When a (010)-oriented surface of CaAgAsO₄ (space group Cmcm) is calculated with the study of adsorption in HSE06+D4 (starting from r²SCAN's structures), the HSE06-D4 adsorption energy of H₂O is -1.06 eV, the HSE06-D4 adsorption energy of NH₃ is -1.00 eV and the HSE06-D4 relative adsorption energy ΔΔE_ads(H₂O − NH₃) is -0.06 eV.

We ran the study of adsorption in HSE06+D4 (starting from r²SCAN's structures) on a (011)-oriented surface of mcbirneyite (copper(II) orthovanadate) and found that its HSE06-D4 adsorption energy of H₂O is -0.80 eV.

We ran the study of adsorption in HSE06+D4 (starting from r²SCAN+rVV10's structures) on a (010)-oriented surface of LuMoO₄ (space group C2/c) and found that its HSE06-D4 adsorption energy of H₂O is -1.01 eV.

We ran the study of adsorption in HSE06+D4 (starting from r²SCAN's structures) on the (110) surface of RuB2 (space group Pmmn) (slab: large) and found that its HSE06-D4 adsorption energy of H₂O is -0.76 eV, its HSE06-D4 adsorption energy of NH₃ is -1.57 eV and its HSE06-D4 relative adsorption energy ΔΔE_ads(H₂O − NH₃) is 0.81 eV.

When a (010)-oriented surface of CeHfO₄ (space group C2/c) is calculated with the study of adsorption in HSE06+D4 (starting from r²SCAN's structures), the HSE06-D4 adsorption energy of H₂O is -0.99 eV, the HSE06-D4 adsorption energy of NH₃ is -0.96 eV and the HSE06-D4 relative adsorption energy ΔΔE_ads(H₂O − NH₃) is -0.03 eV.

We ran the study of adsorption in HSE06+D4 (starting from r²SCAN's structures) on a (0001)-oriented surface of nickel stannate (space group R3̄) (slab: large) and found that its HSE06-D4 adsorption energy of H₂O is -0.84 eV.